Computed values

compound	symmetry	case	method	remark	result
PuPd3C	Pm-3m, cubic	-	r2SCAN	-	DOS within ~0.2 eV of EF 1.458 states/eV per atom; spin polarization near the Fermi level 55.32 %; largest on-site spin moment 5.130 μ_B
PtCo3Ni	R3m, rhombohedral	-	EAM (force field)	without LO-TO splitting	highest-frequency Γ mode without LO–TO splitting 300 1/cm
In2PbCl2Br2	C2/m, monoclinic	(001) biaxial strain, ε = +2.4%	TPSS	-	theoretical Eg 1.69 eV
V2CrFe	Fm-3m, cubic	shear strain of +1.5% between the [110] and [001] directions	PBEsol	-	DOS within ~0.2 eV of EF 0.501 states/eV per atom; Fermi-surface average of vF 2.766 10⁵ m/s; strain energy per atom 0.654 meV atom⁻¹; τ 1.213 GPa